First-principles data

| Formula | Symmetry | System | Functional | Remark | Result |
|---|---|---|---|---|---|
| TiCo2Pt | P42/mmc, tetragonal | neutral Pt antisite on the Ti site (PtTi), supercell of 32 atoms | DFT (r2SCAN) | doubtful | DOS within ~0.4 eV of E_F 0.545 states/eV per atom; spin polarisation near the Fermi level -71.87 %; cell spin magnetic moment 17.89 μB; largest local spin magnetic moment μ_spin 1.617 μB |
| K2ScRuO6 (potassium scandium ruthenium oxide) | No. 225 | Rb replacing K, 1 in 8 | DFT (LDA) | - | DOS within ~0.4 eV of E_F 0.364 states/eV per atom |
| Mo4Cr9 | R-3m, rhombohedral | - | hybrid DFT (HSE06) | - | DOS within ~0.4 eV of E_F 0.675 states/eV per atom |
| ordered Sn0.375Si0.625 | P3m1, trigonal | - | DFT (LDA) | - | DOS within ~0.4 eV of E_F 0.209 states/eV per atom |
| Ag2CuSnSe4 | I-42m | neutral Cu-on-Ag antisite, 32-atom cell | hybrid DFT (HSE06) | - | DOS within ~0.4 eV of E_F 0.432 states/eV per atom |
| LuCuSi | P63/mmc, hexagonal | La-for-Lu substitution (LaLu), site fraction 1/8 | DFT-PBEsol | - | DOS within ~0.4 eV of E_F 0.396 states/eV per atom |
| Sc5TeSe5 | P-1, triclinic | - | OFR2 | - | DOS within ~0.4 eV of E_F 0.491 states/eV per atom |
| A15 V3Ir | - | Co-for-Ir substitution (Co(Ir)), site fraction 1/8 | hybrid DFT (HSE06) | - | DOS within ~0.4 eV of E_F 0.434 states/eV per atom |
| Y6Al2N | Fm-3m, cubic | - | DFT (LDA) | - | DOS within ~0.4 eV of E_F 0.760 states/eV per atom |
| GeSiCSn | Pmm2, orthorhombic | N-for-C substitution (NC) (next to 4 Sn), site fraction 1/8 | AM05 | - | DOS within ~0.4 eV of E_F 0.214 states/eV per atom |
| ordered YGa0.75Al0.25 | Pmm2, orthorhombic | - | DFT-PBEsol | - | DOS within ~0.4 eV of E_F 0.874 states/eV per atom |
| Ag3Cu4 | I4/mmm | - | DFT-PBEsol | - | DOS within ~0.4 eV of E_F 0.288 states/eV per atom |